First-principles data

Within HSE06 on r²SCAN geometries, a Zn atom (bonded to 4 O; 3.47 Å from the defect) at interstitial H (charge +1; as a hydroxyl; nearest metals In at 2.5 Å, In at 2.7 Å, In at 2.7 Å, Zn at 2.7 Å and Ga at 2.7 Å) in amorphous InGaZnO4 quenched at 3 K/ps (remark: such values missed their lab check; a learned potential made the glass) is found to have an electric quadrupole interaction constant C_Q(⁶⁷Zn) of 25.7 MHz.